DFT results

CuAu(101) deposited on fluorite-structured CdF2(111) / r2SCAN+rVV10 / equilibrium interface separation deq 1.99 Å
Ni(111) deposited on MnP-structured PdSi(011) / r2SCAN+rVV10 / equilibrium interface separation deq 1.62 Å
Cr(110) deposited on ZrO2-ended cubic perovskite-structured BaZrO3(001) / r2SCAN+rVV10 / equilibrium interface separation deq 1.63 Å
Mo(110) deposited on fluorite-structured CaF2(111) / r2SCAN+rVV10 / equilibrium interface separation deq 2.39 Å
Au(111) on YVO4(110) (zircon structure) / r2SCAN+rVV10 / equilibrium interface separation deq 2.52 Å
Bi(0001) deposited on rhombohedral trifluoride-structured AlF3(10−10) / r2SCAN+rVV10 / equilibrium interface separation deq 2.53 Å
Ag(111) deposited on BN(0001) (layered boron nitride type) / r2SCAN+rVV10 / equilibrium interface separation deq 3.40 Å
Rh(001) on WO2(111) (tugarinovite structure) / r2SCAN+rVV10 / equilibrium interface separation deq 1.94 Å
Ir(001) deposited on B-ended aluminium diboride-structured YB2(0001) / r2SCAN+rVV10 / equilibrium interface separation deq 1.46 Å
TiN(001) deposited on rhombohedral trifluoride-structured AlF3(10−10) / r2SCAN+rVV10 / equilibrium interface separation deq 1.83 Å
Mo(110) deposited on O-ended delafossite-structured PdCoO2(0001) / r2SCAN+rVV10 / equilibrium interface separation deq 1.67 Å
Re(0001) on ZrO2-ended BaZrO3(001) (cubic perovskite structure) / r2SCAN+rVV10 / equilibrium interface separation deq 2.27 Å
Al(111) deposited on Ta-ended TaN(0001) (tungsten carbide type) / r2SCAN+rVV10 / equilibrium interface separation deq 2.34 Å
CuAu(101) deposited on HfO2(−111) (baddeleyite type) / r2SCAN+rVV10 / equilibrium interface separation deq 1.96 Å
Pt3Sn(111) deposited on TaN-ended TaN(11−21) (ε-TaN type) / r2SCAN+rVV10 / equilibrium interface separation deq 2.21 Å
Cu(001) on KBr(001) (rock salt structure) / r2SCAN+rVV10 / equilibrium interface separation deq 2.88 Å
Sn(100) deposited on ZrO2(210) (polar orthorhombic hafnia type) / r2SCAN+rVV10 / equilibrium interface separation deq 2.17 Å
TiN(001) deposited on Si3N4(10−10) (β-silicon nitride type) / r2SCAN+rVV10 / equilibrium interface separation deq 2.13 Å
Pt(111) deposited on GeO2(110) (rutile type) / r2SCAN+rVV10 / equilibrium interface separation deq 2.15 Å
Zn(0001) deposited on C(111) (diamond type) / r2SCAN+rVV10 / equilibrium interface separation deq 2.65 Å
Ni(111) deposited on ZrO2(−111) (baddeleyite type) / r2SCAN+rVV10 / equilibrium interface separation deq 1.39 Å
In(101) on BN(0001) (layered boron nitride structure) / r2SCAN+rVV10 / equilibrium interface separation deq 3.74 Å
Cu3Au(111) deposited on TiO2(001) (anatase type) / r2SCAN+rVV10 / equilibrium interface separation deq 1.28 Å
Zn(0001) deposited on ZrO2(101) (tetragonal zirconia type) / r2SCAN+rVV10 / equilibrium interface separation deq 2.33 Å